Within ωB97M-V/SMD//B3LYP-D4, the transition state in the aqueous cleavage of the Si-Si bond of SiH(OSiH3)2-SiH3 (a cluster model of silicon's native oxide) by acid hydrolysis with H3O⁺ (3 further explicit waters, etchant at 1 mol/L, direct path with no adduct; at this point: Si-O forms, Si-Si breaks and 2 H transfers) is found to have a bond order (Wiberg) of the Si–Si linkage to the departing fragment of 0.31, an intrinsic atomic orbital (IAO) charge on the Si center of 1.55 e, an IAO atomic charge on the departing Si atom of -0.10 e and a bond order (Wiberg) of the nascent Si–O bond of 0.48.

the first transition state in the aqueous oxidation of the Si-Si bond of SiH3-SiH3 (a cluster model of silicon) by HO2⁻ (1 further explicit water, etchant at 1 mol/L, multistep oxidation; at this point: Si-O forms) was studied in ωB97M-V/SMD//B3LYP-D4, where its bond order (Wiberg) of the Si–Si linkage to the departing fragment equals 1, its intrinsic atomic orbital (IAO) charge on the Si center equals 0.39 e and its IAO atomic charge on the departing Si atom equals 0.43 e.

the intermediate in the aqueous oxidation of the Si-Si bond of SiF3-SiH2PH2 (a cluster model of phosphorus-doped silicon) by HO2⁻ (3 further explicit waters, etchant at 1 mol/L, multistep oxidation; at this point: adduct) was studied in ωB97M-V/SMD//B3LYP-D4, where its bond order (Wiberg) of the Si–Si linkage to the departing fragment equals 0.84, its intrinsic atomic orbital (IAO) charge on the Si center equals 1.65 e, its IAO atomic charge on the departing Si atom equals 0.27 e and its Si-O Wiberg bond order (new bond) equals 0.55.

the first transition state in the aqueous oxidation of the Si-Si bond of SiH(OSiH3)2-SiH3 (a cluster model of silicon's native oxide) by H2O2 with F⁻ (3 further explicit waters, etchant at 1 mol/L, its parts already together, multistep oxidation; at this point: Si-O forms and H transfer) was studied in ωB97M-V/SMD//B3LYP-D4, where its bond order (Wiberg) of the Si–Si linkage to the departing fragment equals 0.92, its intrinsic atomic orbital (IAO) charge on the Si center equals 1.18 e, its IAO atomic charge on the departing Si atom equals 0.33 e and its bond order (Wiberg) of the nascent Si–O bond equals 0.34.

the first intermediate in the aqueous oxidation of the Si-Si bond of SiF3-SiH2SiH3 (a cluster model of silicon) by HO2⁻ (3 further explicit waters, etchant at 1 mol/L, multistep oxidation; at this point: adduct) was studied in ωB97M-V/SMD//B3LYP-D4, where its bond order (Wiberg) of the Si–Si linkage to the departing fragment equals 0.87, its intrinsic atomic orbital (IAO) charge on the Si center equals 1.66 e, its IAO atomic charge on the departing Si atom equals 0.09 e and its Si-O Wiberg bond order (new bond) equals 0.70.

the first intermediate in the aqueous oxidation of the Si-Si bond of SiH2(SiH3)-SiH3 (a cluster model of silicon) by HO2⁻ (no further explicit waters, etchant at 1 mol/L, multistep oxidation; at this point: with the bond whole) was studied in ωB97M-V/SMD//B3LYP-D4, where its bond order (Wiberg) of the Si–Si linkage to the departing fragment equals 0.90, its intrinsic atomic orbital (IAO) charge on the Si center equals 0.14 e and its IAO atomic charge on the departing Si atom equals 0.58 e.

the second intermediate in the aqueous cleavage of the Si-Si bond of SiF3-SiH2PH2 (a cluster model of phosphorus-doped silicon) by HF2⁻ (3 further explicit waters, etchant at 1 mol/L, associative path; at this point: adduct) was studied in ωB97M-V/SMD//B3LYP-D4, where its bond order (Wiberg) of the Si–Si linkage to the departing fragment equals 0.78, its intrinsic atomic orbital (IAO) charge on the Si center equals 1.73 e and its IAO atomic charge on the departing Si atom equals 0.20 e.

Within ωB97M-V/SMD//B3LYP-D4, the first transition state of silicon wet etching by HF, modelled as aqueous cleavage of the Si-Si bond of the cluster SiF3-SiH2SiH3 (3 further explicit waters, etchant at 1 mol/L, associative path; at this point: Si-F forms and 2 H transfers) is found to have a bond order (Wiberg) of the Si–Si linkage to the departing fragment of 0.93, an intrinsic atomic orbital (IAO) charge on the Si center of 1.68 e, an IAO atomic charge on the departing Si atom of 0.15 e and a bond order (Wiberg) of the nascent Si–F bond of 0.10.

the intermediate in the aqueous oxidation of the Si-Si bond of SiF-Si across the dimer of a nine-atom cage cut from Si(100) and capped with H (a cluster model of silicon) by HO2⁻ (3 further explicit waters, etchant at 1 mol/L, multistep oxidation; at this point: adduct) was studied in ωB97M-V/SMD//B3LYP-D4, where its bond order (Wiberg) of the Si–Si linkage to the departing fragment equals 0.72, its intrinsic atomic orbital (IAO) charge on the Si center equals 0.77 e, its IAO atomic charge on the departing Si atom equals -0.10 e and its Si-O Wiberg bond order (new bond) equals 0.61.

Within ωB97M-V/SMD//B3LYP-D4, the second transition state in the aqueous oxidation of the Si-Si bond of SiH(OH)2-SiH3 (a cluster model of silicon) by H2O2 with F⁻ (3 further explicit waters, etchant at 1 mol/L, its parts already together, multistep oxidation; at this point: Si-O forms, Si-Si breaks, O-O breaks and 2 H transfers) is found to have a bond order (Wiberg) of the Si–Si linkage to the departing fragment of 0.68, an intrinsic atomic orbital (IAO) charge on the Si center of 1.34 e and an IAO atomic charge on the departing Si atom of 0.26 e.

Within ωB97M-V/SMD//B3LYP-D4, the first transition state in the aqueous cleavage of the Si-Si bond of SiH(OSiH3)(SiH3)-SiH3 (a cluster model of silicon's native oxide) by water (helped by H3PO4) (3 further explicit waters, etchant at 1 mol/L, associative path; at this point: Si-O forms and H transfer) is found to have a bond order (Wiberg) of the Si–Si linkage to the departing fragment of 0.87, an intrinsic atomic orbital (IAO) charge on the Si center of 0.78 e, an IAO atomic charge on the departing Si atom of 0.24 e and a bond order (Wiberg) of the nascent Si–O bond of 0.45.

Within ωB97M-V/SMD//B3LYP-D4, the first intermediate in the aqueous cleavage of the Si-Si bond of SiH(SiH3)(OH)-SiH3 (a cluster model of silicon) by HF with H3O⁺ (3 further explicit waters, etchant at 1 mol/L, its parts already together, associative path; at this point: adduct) is found to have a bond order (Wiberg) of the Si–Si linkage to the departing fragment of 0.95, an intrinsic atomic orbital (IAO) charge on the Si center of 0.76 e, an IAO atomic charge on the departing Si atom of 0.34 e and a Si-F Wiberg bond order (new bond) of 0.30.

Within ωB97M-V/SMD//B3LYP-D4, the third transition state in the aqueous oxidation of the Si-Si bond of SiH2(OH)-SiH3 (a cluster model of silicon) by H2O2 with HCl (3 further explicit waters, etchant at 1 mol/L, its parts already together, multistep oxidation; at this point: 2 Si-O bonds form, Si-Si breaks, O-O breaks and H transfer) is found to have a bond order (Wiberg) of the Si–Si linkage to the departing fragment of 0.70, an intrinsic atomic orbital (IAO) charge on the Si center of 0.95 e, an IAO atomic charge on the departing Si atom of 0.40 e and a bond order (Wiberg) of the nascent Si–O bond of 0.07.

Within ωB97M-V/SMD//B3LYP-D4, the first transition state in the aqueous cleavage of the Si-Si bond of Si(SiH3)2F-SiH3 (a cluster model of silicon) by HF with H3O⁺ (3 further explicit waters, etchant at 1 mol/L, its parts already together, associative path; at this point: Si-F forms and 2 H transfers) is found to have a bond order (Wiberg) of the Si–Si linkage to the departing fragment of 0.97, an intrinsic atomic orbital (IAO) charge on the Si center of 0.51 e, an IAO atomic charge on the departing Si atom of 0.41 e and a bond order (Wiberg) of the nascent Si–F bond of 0.19.

the initial TS of Si–Si bond oxidation in SiH2F–SiH3 (silicon cluster model) by H2SO5 in aqueous solution (3 further explicit waters, etchant at 1 mol/L, its parts already together, multistep oxidation; at this point: Si-O forms and H transfer) was studied in ωB97M-V/SMD//B3LYP-D4, where its bond order (Wiberg) of the Si–Si linkage to the departing fragment equals 0.94, its intrinsic atomic orbital (IAO) charge on the Si center equals 0.93 e, its IAO atomic charge on the departing Si atom equals 0.31 e and its bond order (Wiberg) of the nascent Si–O bond equals 0.44.

Within ωB97M-V/SMD//B3LYP-D4, the first intermediate in the aqueous cleavage of the Si-Si bond of SiHF2-SiH3 (a cluster model of silicon) by water (helped by NH3) (3 further explicit waters, etchant at 1 mol/L, associative path; at this point: adduct) is found to have a bond order (Wiberg) of the Si–Si linkage to the departing fragment of 0.91, an intrinsic atomic orbital (IAO) charge on the Si center of 1.31 e, an IAO atomic charge on the departing Si atom of 0.27 e and a Si-O Wiberg bond order (new bond) of 0.68.